{"compound": "cadmium indate", "space_group": "#227", "system": "on the lattice of CdGa2O4", "method": "PBE+D3(BJ)", "electron effective mass m* [m_0]": 0.22}
{"compound": "Sc2GaN3", "space_group": "#12", "method": "LDA", "electron effective mass m* [m_0]": 0.31}
{"compound": "Sr2PbTi3O9", "space_group": "#123", "system": "at 16 GPa", "method": "r2SCAN", "electron effective mass m* [m_0]": 0.61}
{"compound": "Mg2Cd2SSeTe2", "space_group": "Pmm2", "system": "+0.5% biaxial strain in the (001) plane", "method": "r2SCAN", "electron effective mass m* [m_0]": 0.18}